First-principles data

compound  symmetry  case  theory  remark  result
HfTi5C3  C2/m  neutral C vacancy (V_C) (site 4 of 4), 36-atom supercell, elemental reference states  DFT-HSE06  doubtful: it includes the strain energy of another functional's geometry  formation energy 2.75 eV
Mg5In2Sn2(001) surface  C2/m  18.5 Å thin film  r2SCAN+SOC  doubtful: it includes the strain energy of another functional's geometry  surface energy 0.60 J/m2
BaIr2Ga3  Cmcm  In substituting for Ga (6-fold site), 1 in 12  DFT-r2SCAN  -  substitution energy 0.65 eV
Cs2MoCl4I2  I4/mmm  neutral Cs vacancy, 36-atom cell  PBEsol+DMFT  -  largest lasting moment of a d shell in the paramagnet 1.764 μB; largest instantaneous moment of a d shell 2.239 μB
VMo4Ge3  C2/c  neutral Mo vacancy (Vac_Mo), 32-atom simulation cell  HSE03  -  density of states within about 0.4 eV of the Fermi level 0.512 states/eV per atom
TaMo  P4/nmm  neutral O interstitial defect (O_i), 32-atom simulation cell  mBEEF  -  density of states within about 0.4 eV of the Fermi level 0.631 states/eV per atom
YScO4(010) surface  Cm  5.3 Å thin film  DFT-PBEsol  -  ionization energy 4.02 eV
HfLi2Au2Hg  Cm  -  MACE-MPA-0 (machine-learned potential)  doubtful: it relaxed to a cell whose proportions differ from the given one's by over 8%  volume 18.7 Å³/atom
NiAg2Ir4  Cm  -  DFT-r2SCAN  -  density 17.18 g/cm³; mean distance to the nearest neighbour 2.677 Å; lattice constant a 8.663 Å; lattice constant b 3.843 Å; lattice constant c 6.125 Å; β of the conventional cell 98.64 °
Sc4AsSe3  I4/mmm  Si incorporated on the As sublattice (Si_As), on 1 of 4 sublattice sites  DFT-PBEsol  -  substitution energy 1.09 eV
Ba5Bi2O2  C2/m  -  MACE-MPA-0+D3(BJ) (machine-learned potential)  -  lowest optical phonon at the zone centre (negative if imaginary) 38.74 cm⁻¹
Pb8Cd4Sn4AsTe15  Cm  -  DFT-PBEsol  -  lattice constant a 17.63 Å; lattice constant b 8.819 Å; lattice constant c 12.61 Å
BaAg2SnSeS2Te  P1  -  DFT-r2SCAN  doubtful: it includes the strain energy of another functional's geometry  energy of mixing from BaAg2SnSe3Te and BaAg2SnS3Te in the P1 structure 3.796 meV/atom
YbTl3  -  (111) film, about 8 Å thick  DFT-r2SCAN  doubtful  density of states within about 0.2 eV of the Fermi level 0.625 states/eV per atom
Au4CuGa  -  film with its surfaces parallel to the (010) planes, thickness ≈ 11 Å, indexed as {001} in the underlying tetragonal cell, Pt substituted for the outermost Au  DFT-PBEsol  -  density of states within about 0.2 eV of the Fermi level 0.374 states/eV per atom
Co2AlSi2  P-3m1  Be substituting for Si, 25% Be  DFT-PBEsol  -  density of states within about 0.4 eV of the Fermi level 0.593 states/eV per atom
Zr4NbN4  I4/m  -  PET-MAD-S 1.6 (machine-learned potential)  -  formation energy -1.74 eV/atom
BaPt2Ga2  I4/mmm  neutral Pt-on-Ga antisite (Pt_Ga), 25-atom simulation cell  HISS  -  density of states within about 0.4 eV of the Fermi level 0.410 states/eV per atom
Na2LaReN4  C2  -  DFT-HSE06  -  median energy of the optical transitions 6.094 eV
Ti10ZnSb5  C2  neutral Ti-on-Sb antisite (next to 10 Ti), 32-atom cell, from the pure elements  DFT-PBEsol  -  formation energy 2.04 eV
PuBr3  Cmcm  sheet, 1 layer  LDA+U  -  largest spin moment on one atom 5.097 μB
NiCN2  Cmcm  neutral C-on-Ni antisite, 32-atom cell  PBEsol+DMFT  -  largest lasting moment of a d shell in the paramagnet 1.769 μB; largest instantaneous moment of a d shell 1.842 μB
TlGaF6  R-3  Si incorporated on the Ga sublattice (Si_Ga), on 1 of 4 sublattice sites  DFT-HSE06  doubtful  calculated widest gap near the Fermi level 4.405 eV; net spin moment of the cell 0.000 μB; largest spin moment on one atom 0.000 μB
Nb2WSi3Ge3  C2  -  DFT-HSE06  -  volume 14.8 Å³/atom
MgMnBi2S4Cl2  C2/m  neutral Cl vacancy (V_Cl), 30-atom supercell, elemental reference states  DFT-r2SCAN  not the ground state  formation energy 3.71 eV
ordered ScHf1.5Zr1.5N4  Fmmm  -  DFT-r2SCAN  -  density of states within about 0.4 eV of the Fermi level 0.285 states/eV per atom; energy of mixing from ScZr3N4 and ScHf3N4 in the Pm-3m structure -1.310 meV/atom
NbMoCr2C2  P4mm  (110) surface, 4.3 Å film  MACE-MPA-0 (machine-learned potential)  -  surface energy 2.12 J/m2
Ag5In  R3m  -  DFT-HSE06  doubtful  density of states within about 0.4 eV of the Fermi level 0.214 states/eV per atom
Ti3AlO(110) surface  Cmcm  5.8 Å thin film  DFT-HSE06  -  density of states within about 0.2 eV of the Fermi level 0.547 states/eV per atom
NiTi2O5(001) surface  Cmcm  4.9 Å thin film  EV93  -  calculated band gap 1.08 eV
Mg8SiGe3  Pm-3m  Sb substituting for Ge, 1 in 6  DFT-HSE06  -  substitution energy 0.08 eV
LaSnBi2  C2/m  -  DFT-PBEsol  -  density of states within about 0.4 eV of the Fermi level 0.616 states/eV per atom